Simulation summary

DFT-r2SCAN gives LuFe2B2 (I4/mmm) (no spin) a ρ of 8.96 g/cm^3, an energy of cohesion of 5.48 eV/atom and a D(EF) of 1.087 per eV per atom.
DFT-r2SCAN gives AgBiO3 (#167) a formation energy of -0.65 eV/atom.
DFT-r2SCAN predicts that Ti2NiCu (Pmm2) has a current spin polarization (I_maj − I_min)/(I_maj + I_min) of 44 %, a smallest unscreened plasma frequency for any polarisation direction of 2.57 eV, an intraband plasma frequency maximised over crystal directions of 4.27 eV, an average product of resistivity and electron mean free path (ρ × λ) of 14.0 10⁻¹⁶ Ω m², a best-axis ρλ product of 8.8 10⁻¹⁶ Ω m² and a ρλ along the worst axis of 21.4 10⁻¹⁶ Ω m².
DFT-r2SCAN gives As4Cd4K3 (#139) a ρ of 4.87 g/cm^3, an energy relative to competing phases of 37 meV per atom, an energy of cohesion of 2.12 eV/atom and a D(EF) of 0.25 per eV per atom.
DFT-r2SCAN gives AuNaPb (#44) a volume per atom of 25.6 Å³/atom.
DFT-r2SCAN predicts that NiPSi (#14) has a volume per atom of 13.4 Å³/atom.
r2SCAN+rVV10 predicts that AgBi6S9 (#12) has a ρ of 6.81 g/cm^3, an energy relative to competing phases of 49 meV per atom, an energy of cohesion of 3.26 eV/atom and a D(EF) of 0.23 per eV per atom.
DFT-r2SCAN gives delafossite CuCoO2 (R-3m) a low-frequency dielectric constant of 12.0.